[PET-MAD-S 1.6 (machine-learned potential)] altaite (PbTe), +1% uniaxial strain along [001]: lowest ω_opt(Γ) (< 0 if imaginary) = 19.73 cm-1
[PBEsol] Ga1 In1 P2 [P3m1], -3% biaxial strain in the (0001) plane: lowest ω_opt(Γ) (< 0 if imaginary) = 42.37 cm-1
[PBE+D3(BJ)] β-InSe [P63/mmc]: lowest ω_opt(Γ) (< 0 if imaginary) = 10.53 cm-1
[SevenNet-l3i5 (machine-learned potential)] Co1 Ni4 Pt2 Ru1 [Pmmm]: lowest ω_opt(Γ) (< 0 if imaginary) = 79.84 cm-1
[LDA] tetragonal WO3 [P4/nmm], -0.8% biaxial strain in the (001) plane: lowest ω_opt(Γ) (< 0 if imaginary) = -116.3 cm-1
[LDA] Al2 Mo1 [Fm-3m]: lowest ω_opt(Γ) (< 0 if imaginary) = 257.9 cm-1
[PET-OMAD-S+D3(BJ) (machine-learned potential)] Hg1 In2 S4 [P-42m]: lowest ω_opt(Γ) (< 0 if imaginary) = 44.74 cm-1
[PET-OMat-S (machine-learned potential)] Ti2TaNbB8 [Pmmm]: lowest ω_opt(Γ) (< 0 if imaginary) = 171.3 cm-1
[SevenNet-0 (machine-learned potential)] O6 Pb2 Ti1 Zr1 [Pmm2]: lowest ω_opt(Γ) (< 0 if imaginary) = 44.63 cm-1
[PET-OMat-S (machine-learned potential)] Co1 Mn6 Pt5 [Pmmm]: lowest ω_opt(Γ) (< 0 if imaginary) = 65.40 cm-1
[PBEsol] Ba2 O6 Ti1 Zr1 [Fm-3m], +1% biaxial strain in the (001) plane: lowest ω_opt(Γ) (< 0 if imaginary) = 59.07 cm-1
[LDA] GeSSe, sheet, -1.2% uniaxial strain in its plane, at right angles to a shortest lattice vector: lowest ω_opt(Γ) (< 0 if imaginary) = 124.3 cm-1